Computed values

- ordered Hf₀.₂₅Ti₀.₇₅O₂ in C222, #21, -3% biaxial strain in the (001) plane: PBEsol maximum first-shell bond length around titanium 2.015 Å, ε⊥ (normal to the (001) plane) 3.431 %